Computed values

formula  functional  remark  result
B diffusion along the Σ11 (113)[1-10] symmetric tilt grain boundary in bcc W  RPBE  the same calculation in r2SCAN missed its lab check  Arrhenius activation energy for diffusion along [1-10], including any point-defect formation term 2.20 eV; Arrhenius activation energy for diffusion along [33-2], including any point-defect formation term 5.24 eV; change in diffusion activation energy from bulk to boundary (direction of lowest activation energy) 0.63 eV; minimum Q_gb plus segregation energy, relative to lattice diffusion -3.49 eV
Ru migration along the Σ5 (310)[001] symmetric tilt grain boundary in fcc Cu  DFT-PBEsol  the same calculation in r2SCAN missed its lab check; may depend on the cell's width  Arrhenius activation energy for diffusion along [1-30], including any point-defect formation term 1.83 eV; change in diffusion activation energy from bulk to boundary (direction of lowest activation energy) -1.20 eV; minimum Q_gb plus segregation energy, relative to lattice diffusion -1.44 eV